Simulation summary

CaPbMg4S6O24 (#147) / LDA (remark: doubtful: it includes the strain energy of another functional's geometry) / energy of mixing from CaMg2S3O12 and PbMg2S3O12 in the P63/m structure -2.533 meV/atom